Simulation summary

compound  symmetry  case  expt.  method  remark  result
AlSb  F-43m  Mn_{i}  -  DFT-HSE06  a lower state may be missing; the guest may have taken a host atom's site; spin-orbit coupling matters here, and is left out; less sure for a partly filled d or f shell; this method missed its lab check  (+/-) defect level above the top of the valence band 1.28 eV; (+/-) defect level below the bottom of the conduction band 0.48 eV
diamond-cubic Ge  Fd-3m  Cd on Ge's site, in its lowest form at each charge  Ge (Fd-3m): defect level above the valence band = 55 meV (for Cd, acceptor)  DFT-HSE06  -  (0/-) defect level above the top of the valence band 0.08 eV; pressure coefficient of the (0/-1) charge transition level with respect to the valence band edge 2 meV/GPa; rate of change with pressure of E_C − E_T for the (0/-1) level 49 meV/GPa
4H-SiC  P63mc  (O_{i}–Si_{C}) defect complex, lowest-energy configuration for each charge state  -  DFT-HSE06  its two charges lie on unlike sites or axes; not checked against measurements  (0/2-) defect level above the top of the valence band 2.79 eV; pressure coefficient of the (0/-2) charge transition level with respect to the valence band edge 5 meV/GPa; rate of change with pressure of E_C − E_T for the (0/-2) level -3 meV/GPa
m-HfO2  -  (Sn_{Hf}–C_{O}) defect complex, lowest-energy configuration for each charge state  -  DD-r2SCAN  its two charges lie on unlike sites or axes; not checked against measurements  (2+/2-) defect level above the top of the valence band 3.39 eV; pressure coefficient of the (+2/-2) charge transition level with respect to the valence band edge 11 meV/GPa; rate of change with pressure of E_C − E_T for the (+2/-2) level -3 meV/GPa
Si2CN4  Aea2  Ta_{Si}  -  DFT-HSE06  spin-orbit coupling matters here, and is left out; less sure for a partly filled d or f shell; a charge may not be stable; the carriers may be the host's own; the host's gap may be too narrow; this method missed its lab check  (-/2-) defect level above the top of the valence band 4.42 eV; (-/2-) defect level below the bottom of the conduction band 1.36 eV
BN  F-43m  Be on B's site next to interstitial H, in its lowest form at each charge  -  DD-r2SCAN  the pair may not be bound; not checked against measurements  (0/2-) defect level above the top of the valence band 5.44 eV; pressure coefficient of the (0/-2) charge transition level with respect to the valence band edge 9 meV/GPa; rate of change with pressure of E_C − E_T for the (0/-2) level -5 meV/GPa
wurtzite GaN  -  (Si_{Ga}–Ca_{Ga}) defect complex, lowest-energy configuration for each charge state  -  HSEsol  not checked against measurements  (+/0) defect level above the top of the valence band 0.17 eV; pressure coefficient of the (+1/0) charge transition level with respect to the valence band edge -3 meV/GPa; rate of change with pressure of E_C − E_T for the (+1/0) level 39 meV/GPa
O_i defect in amorphous In-Ga-Zn oxide, cation ratio In:Ga:Zn = 1:3:6  -  at a site where it rests at charge 0 as a peroxide ion, with O bonded to Ga at 1.94 Å, Ga at 1.97 Å, Zn at 2.35 Å, and O bonded to Zn at 2.06 Å, Zn at 2.32 Å, Zn at 2.49 Å  -  DFT-r2SCAN  a learned potential made the glass; not checked against measurements, and a related check on crystals missed; one site in one model; the holes would rather be in the valence band  (0/2-) defect level above the top of the valence band -0.07 eV
B1 MgO  -  C_{O}, N↑ − N↓ equivalent to 2 μB at q = 0 and 1 μB at q = -1  -  HISS  this method missed its lab check  (0/-) defect level above the top of the valence band 4.47 eV; (0/-) defect level below the bottom of the conduction band 3.34 eV
2H-MoSe2  P63/mmc  Ag_{Mo}  -  DD-RSH-CAM  less sure for a partly filled d or f shell  (0/-) defect level above the top of the valence band 0.59 eV; (0/-) defect level below the bottom of the conduction band 0.79 eV
hexagonal La2O3  -  Hf_{La}, N↑ − N↓ equivalent to 0 μB at q = +1 and 1 μB at q = 0, higher-lying local minimum at q = +1  -  DD-r2SCAN  a lower state was found; one charge is never the lowest (negative U)  (+/0) defect level above the top of the valence band 5.30 eV; (+/0) defect level below the bottom of the conduction band 0.73 eV
ordered Hf0.5Zr0.5O2  P21  Au_{Hf}, alloy with an ordered atomic arrangement  -  DFT-HSE06  spin-orbit coupling matters here, and is left out; less sure for a partly filled d or f shell; a charge may not be stable; the host's gap may be too narrow  (+/0) defect level above the top of the valence band 1.35 eV; (+/0) defect level below the bottom of the conduction band 4.39 eV; (0/-) defect level above the top of the valence band 1.49 eV; (0/-) defect level below the bottom of the conduction band 4.24 eV
ordered Mg0.25Zn0.75Se  P-43m  H_{i}, alloy with an ordered atomic arrangement  -  G0W0@r2SCAN + r2SCAN relaxation energies  a lower state may be missing; the host's gap may be too narrow; not converged with the cell's size; not checked against measurements  (+/-) defect level above the top of the valence band 1.99 eV
Zn4SeS3  P-43m  Bi on Se's site, an ordered alloy  -  DFT-HSE06  spin-orbit coupling matters here, and is left out; the host's gap may be too narrow; not checked against measurements  (2+/+) defect level above the top of the valence band 0.35 eV; (2+/+) defect level below the bottom of the conduction band 2.69 eV; (+/0) defect level above the top of the valence band 1.00 eV; (+/0) defect level below the bottom of the conduction band 2.03 eV; (0/-) defect level above the top of the valence band 1.53 eV; (0/-) defect level below the bottom of the conduction band 1.51 eV
ordered In0.25Al0.75As  P-43m  Cr_{i}, alloy with an ordered atomic arrangement  -  DFT-HSE06  a lower state may be missing; less sure for a partly filled d or f shell; a charge may not be stable; this method missed its lab check  (2+/+) defect level above the top of the valence band 0.03 eV; (2+/+) defect level below the bottom of the conduction band 2.12 eV
BiSbTe3  P2/m  F_{Te}, site 1e of an ordered alloy, neighbours 2×Sb and 4×Bi, ⟨d⟩ = 3.23 Å  -  DD-RSH-CAM  an unsure finite-size correction; spin-orbit coupling matters here, and is left out; a charge may not be stable; this method missed its lab check  (+/-) defect level above the top of the valence band 0.38 eV; (+/-) defect level below the bottom of the conduction band 0.09 eV